Simulation summary

At the RPBE-D3//r2SCAN+rVV10 level, atomic H adsorbed on fluorinated bixbyite In2O3(111), with 10.1 F per nm² (coverage 0.56 per nm²) (remark: not checked against measurements; a self-trapped state could be lower; the gap nearly closes, so it's sensitive to the cell and method; one of several forms of this termination) shows an energy of adsorption, negative when adsorption is favorable of -3.19 eV and an adsorption energy with respect to 1/2 H2(g) of -0.90 eV.
At the r2SCAN+rVV10 level, ethylene glycol adsorbed on α-cristobalite SiO2(101) with 4.9 single silanols per nm² (undissociated, 0.61 molecules/nm²) (remark: this method missed its lab check) shows an energy of adsorption, negative when adsorption is favorable of -1.07 eV.
According to HSE06-D3//r2SCAN+rVV10, SiMe3(NHSiMe3) adsorbed on Si(100)-(2×1), with one OH and one H on each dimer, and every OH on the same side of the row (coverage 0.85 per nm², intact) (remark: not checked against measurements) has an energy of adsorption, negative when adsorption is favorable of -0.98 eV.
At the rev-vdW-DF2 level, H2O2/NH-terminated TiN(111), NH filling the next N layer (undissociated, 1.08 molecules/nm²) (remark: not checked against measurements; an idealized termination; at best metastable, as a reacted form is lower in r2SCAN+rVV10) shows an energy of adsorption, negative when adsorption is favorable of -0.41 eV.
According to rev-vdW-DF2, C6H6 adsorbed on Si-terminated C54-TiSi2(111) precovered with 18.4 Si per nm² (1.36 nm² cell) (remark: this method missed its lab check on clean surfaces; the surface itself rearranges; the layer rearranges into a lower form than its reference; an adsorbed state may be short-lived; the layer is metastable) has an Ead (negative = bound) of -0.77 eV.
At the RPBE level, HBr on clean NiSi(010) (Pnma setting, b the shortest axis) (undissociated, 0.89 molecules/nm²) (remark: not checked against measurements; the thin slab distorts; the surface is metastable, as it has a lower form; at best metastable, as a reacted form is lower in r2SCAN+rVV10) shows an energy of adsorption, negative when adsorption is favorable of -0.02 eV.
According to RPBE//rev-vdW-DF2, Al(N(CH3)2)(CH3)2 adsorbed on Mo(110) (remark: the same calculation in rev-vdW-DF2 missed its lab check; some starts fell apart, so it may be short-lived) has an Ead (negative = bound) of -0.86 eV and a formation energy referenced to solid Al and gas-phase CH4, NH3 and H2 of 2.54 eV.
According to r2SCAN+rVV10, Si2Cl6/fluorinated m-ZrO2(-111) (18.0 F nm⁻²) (undissociated, 0.75 molecules/nm²) (remark: not checked against measurements; the surface is metastable, as it has a lower form) has an energy of adsorption, negative when adsorption is favorable of -0.54 eV.
At the rev-vdW-DF2//r2SCAN+rVV10 level, Me2O adsorbed on hydroxylated α-Al2O3(0001), with 15.3 bridging OH per nm² (undissociated, 0.73 molecules/nm²) (remark: not checked against measurements) shows an energy of adsorption, negative when adsorption is favorable of -0.50 eV.
According to RPBE//rev-vdW-DF2, Ru(chd)(CO)3 adsorbed on Ru(0001) (chd: 1,3-cyclohexadiene) (remark: the same calculation in rev-vdW-DF2 missed its lab check) has an Ead (negative = bound) of -1.20 eV and a formation energy referenced to solid Ru and gas-phase CH4, H2O and H2 of 11.79 eV.
At the rev-vdW-DF2//r2SCAN+rVV10 level, AlCl3 on clean Si0.5Ge0.5(100)-p(2×2) with buckled dimers (undissociated, 0.82 molecules/nm²) (remark: the same calculation in r2SCAN+rVV10 missed its lab check; one random arrangement of the alloy; counts from the monomer, though the vapour can be largely dimers) shows an energy of adsorption, negative when adsorption is favorable of -1.79 eV.
At the rev-vdW-DF2//r2SCAN+rVV10 level, W(CO)6 adsorbed on hydroxylated anatase TiO2(001), with 4.7 terminal OH per nm² (coverage 0.78 per nm², intact) (remark: not checked against measurements; the real surface's reconstruction is left out) shows an energy of adsorption, negative when adsorption is favorable of -0.44 eV.
At the HSE06-D3//r2SCAN+rVV10 level, HNEt2 adsorbed on fluorinated monoclinic HfO2(-111), with 18.3 F per nm² (coverage 0.76 per nm², intact) (remark: not checked against measurements; the surface is metastable, as it has a lower form; a bond of the surface opens) shows an energy of adsorption, negative when adsorption is favorable of -1.39 eV.
According to r2SCAN+rVV10, BuPO3H2 adsorbed on W(110), with half a layer of O in threefold hollows (2×1) (undissociated, 0.59 molecules/nm²) (remark: not checked against measurements) has an energy of adsorption, negative when adsorption is favorable of -2.21 eV.
According to vdW-DF2, Ta(NMe2)5 adsorbed on θ-TaN(0001), with a full layer of NH in the places of the next N (undissociated, 1.12 molecules/nm²) (remark: not checked against measurements; an idealized termination) has an energy of adsorption, negative when adsorption is favorable of -0.93 eV.
At the r2SCAN+rVV10 level, BCl3 adsorbate on the (010) face of fluorinated β-Ga2O3, 2.9 terminal F/nm² and 8.7 bridging F/nm² (undissociated, 0.73 molecules/nm²) (remark: not checked against measurements; the surface is metastable, as it has a lower form) shows an energy of adsorption, negative when adsorption is favorable of -1.56 eV.